formula & space group & theory & elastic constant (C11) [GPa] & elastic constant (C12) [GPa] & elastic constant (C13) [GPa] & elastic constant (C33) [GPa] & elastic constant (C44) [GPa] & elastic constant (C66) [GPa] \\
\hline
Zr$_2$MoPt & P4/mmm & r2SCAN meta-GGA & 268 & 138 & 111 & 276 & 37.0 & 46.1 \\